Simulation summary

Calculations on a C atom (bonded to 3 H and Si; C-Si 1.87 Å; one of 5 alike) of intact adsorbed SiMe3(NHSiMe3) on dried amorphous SiO2, with strained, exposed Si and 1.4 free OH per nm² (coverage 0.69 per nm²) with r2SCAN+rVV10 (remark: one small patch, and a learned potential made the glass; the surface is metastable, as it has a lower form) yield a d(C–H) of 1.09 Å and a vertical distance above the highest heavy atom of the adsorbate-free surface of 2.0 Å.